Simulation summary

| Formula | Space group | Case | Method | Remark | Quadrupole coupling eQVzz/h of ¹⁷O [MHz] | Net spin on the atom (in its Voronoi cell) [electrons] |
|---|---|---|---|---|---|---|
| theta-Al2O3 | - | complex formed by an Al-site vacancy and N on the O site, charge -1, spin 1/2, on the Al site with 4 O at a mean 1.77 Å and the O site with 3 Al at a mean 1.79 Å, about C1 symmetry, nucleus: O with 4 Al at 1.78 to 2.03 Å, 2.89 Å from the atom with the most spin | r2SCAN on HSE06 geometries | this charge is never the stable one | -1.06 | 0.010 |
| o-HfO2 | Pca21, no. 29 | La on the Hf site, charge 0, spin 1/2, about C1 symmetry, nucleus: O with 3 Hf at 2.11 to 2.24 Å and 1 La at 2.43 Å, 4.66 Å from the atom with the most spin | r2SCAN on HSE06 geometries | a lower, rearranged state exists; the electron may be partly the host's own | -1.50 | 0.027 |